Simulation summary

Ta4WN5 [P-6m2, #187] by WC → near-Fermi-level density of states (DOS, window half-width ≈ 0.2 eV) 0.250 states/eV per atom
NbWS3Te [P3m1, #156] by TPSS → near-Fermi-level density of states (DOS, window half-width ≈ 0.2 eV) 0.705 states/eV per atom
Ru3Rh [P-6m2, #187], biaxially strained by -0.5% in the (0001) plane by WC → near-Fermi-level density of states (DOS, window half-width ≈ 0.2 eV) 0.889 states/eV per atom, average Fermi velocity 5.246 10⁵ m/s
RbTl2Bi [Fm-3m, #225], biaxially strained by -0.8% in the (001) plane by PW91 → near-Fermi-level density of states (DOS, window half-width ≈ 0.2 eV) 0.185 states/eV per atom, average Fermi velocity 5.710 10⁵ m/s
AuAg [Pm-3m, #221] by LDA → near-Fermi-level density of states (DOS, window half-width ≈ 0.2 eV) 0.282 states/eV per atom, energy per atom referenced to the CuPt-type structure 20.91 meV atom⁻¹
SrTaP2I [Ima2] by LAK → near-Fermi-level density of states (DOS, window half-width ≈ 0.2 eV) 0.236 states/eV per atom
HfPdSe4 [P2/m], +3% biaxial strain in the (100) plane, other dimensions held by rev-vdW-DF2 (remark: doubtful) → near-Fermi-level density of states (DOS, window half-width ≈ 0.2 eV) 0.253 states/eV per atom
rock-salt InSe by PBE → near-Fermi-level density of states (DOS, window half-width ≈ 0.2 eV) 0.521 states/eV per atom, average Fermi velocity 8.047 10⁵ m/s, isotropically averaged Drude plasma energy 6.354 eV, ρ0λ averaged over transport directions 10.98 10⁻¹⁶ Ω m²
HfTiN2 [Pmmn, #59], biaxially strained by -1.5% in the (001) plane by WC → near-Fermi-level density of states (DOS, window half-width ≈ 0.2 eV) 0.358 states/eV per atom
NiCu2Al [F-43m, #216] by rVV10 → near-Fermi-level density of states (DOS, window half-width ≈ 0.2 eV) 0.417 states/eV per atom, average Fermi velocity 7.908 10⁵ m/s
VWCrN3 [P3m1, #156] by r2SCAN → near-Fermi-level density of states (DOS, window half-width ≈ 0.2 eV) 0.626 states/eV per atom
gamma-TiCu [P4/nmm], +0.75% uniaxial strain along [110] by PBEsol → near-Fermi-level density of states (DOS, window half-width ≈ 0.2 eV) 0.602 states/eV per atom, average Fermi velocity 3.900 10⁵ m/s, elastic strain energy 0.360 meV atom⁻¹
Ag2Ga2Se3Te [P3m1, #156] by PBE+D3 → near-Fermi-level density of states (DOS, window half-width ≈ 0.2 eV) 0.469 states/eV per atom
Lu2AgTl [Fm-3m], at 4.5 GPa by PBEsol → near-Fermi-level density of states (DOS, window half-width ≈ 0.2 eV) 0.734 states/eV per atom, average Fermi velocity 2.885 10⁵ m/s
HfTiCu2Ge2 [I4mm, #107], biaxially strained by +2.4% in the (110) plane by PBEsol → near-Fermi-level density of states (DOS, window half-width ≈ 0.2 eV) 0.334 states/eV per atom, mean in-plane normal stress in the tension-positive convention 7.728 GPa
MoPAs [Cm, #8], +0.8% [100] uniaxial strain by PBE → near-Fermi-level density of states (DOS, window half-width ≈ 0.2 eV) 0.322 states/eV per atom, elastic strain energy 0.920 meV atom⁻¹, uniaxial normal stress (compression negative) 2.230 GPa
CaFe2PbO6 [P4/mmm, #123] by PBEsol → near-Fermi-level density of states (DOS, window half-width ≈ 0.2 eV) 0.229 states/eV per atom, electron spin polarization in an energy window around EF -25.16 %, largest local spin magnetic moment μ_spin 2.893 μB
MnCrAsCl [P3m1, #156], P = 4 GPa by PBEsol → near-Fermi-level density of states (DOS, window half-width ≈ 0.2 eV) 0.514 states/eV per atom, average Fermi velocity 2.252 10⁵ m/s, electron spin polarization in an energy window around EF -47.28 %, largest local spin magnetic moment μ_spin 3.480 μB
Ce2AsN2 [I4/mmm, #139], P = 2 GPa by PBEsol (remark: doubtful) → near-Fermi-level density of states (DOS, window half-width ≈ 0.2 eV) 0.654 states/eV per atom
AuGaSSe [Pmm2, #25] by r2SCAN+rVV10 → near-Fermi-level density of states (DOS, window half-width ≈ 0.2 eV) 0.103 states/eV per atom
HMnSe2 [Cmcm] by LDA → near-Fermi-level density of states (DOS, window half-width ≈ 0.2 eV) 0.501 states/eV per atom, electron spin polarization in an energy window around EF 6.76 %, largest local spin magnetic moment μ_spin 3.713 μB
Pt3Zn3Sn2 [P-6m2], +1.5% biaxial strain in the (0001) plane by PBEsol (remark: doubtful) → near-Fermi-level density of states (DOS, window half-width ≈ 0.2 eV) 0.370 states/eV per atom
ZrCl, sheet by PBE → near-Fermi-level density of states (DOS, window half-width ≈ 0.2 eV) 0.249 states/eV per atom
ZrTiN2 [P-3m1], on the lattice of ZrMoN2 by PBE → near-Fermi-level density of states (DOS, window half-width ≈ 0.2 eV) 0.526 states/eV per atom, average Fermi velocity 3.792 10⁵ m/s
Pd2InAl3 [Fmm2, #42], biaxially strained by -1% in the (100) plane by PBE → near-Fermi-level density of states (DOS, window half-width ≈ 0.2 eV) 0.401 states/eV per atom
TaWO4 [P-6m2, #187] by r2SCAN → near-Fermi-level density of states (DOS, window half-width ≈ 0.2 eV) 0.502 states/eV per atom
NiCu3Al4 [P4/mmm], +0.75% biaxial strain in the (110) plane by vdW-DF-C09 → near-Fermi-level density of states (DOS, window half-width ≈ 0.2 eV) 0.239 states/eV per atom
PtNiGa2 [P4/mmm, #123] by AM05 → near-Fermi-level density of states (DOS, window half-width ≈ 0.2 eV) 0.456 states/eV per atom, average Fermi velocity 6.418 10⁵ m/s
In3AsSb2 [I4/mmm], -4.5% biaxial strain in the (001) plane by r2SCAN+rVV10 (remark: doubtful: the k-mesh, or the interpolation on it, may be too coarse) → near-Fermi-level density of states (DOS, window half-width ≈ 0.2 eV) 0.507 states/eV per atom
PtIn2 [Fm-3m, #225], fixed PtSn2 cell by LDA → near-Fermi-level density of states (DOS, window half-width ≈ 0.2 eV) 0.428 states/eV per atom, average Fermi velocity 10.26 10⁵ m/s
L21 LuAu2In by LDA → near-Fermi-level density of states (DOS, window half-width ≈ 0.2 eV) 0.385 states/eV per atom, average Fermi velocity 9.028 10⁵ m/s
AuCu3-type ThSn3, biaxially strained by -2% in the (001) plane by PBEsol → near-Fermi-level density of states (DOS, window half-width ≈ 0.2 eV) 0.692 states/eV per atom, average Fermi velocity 5.843 10⁵ m/s, mean in-plane normal stress in the tension-positive convention -1.640 GPa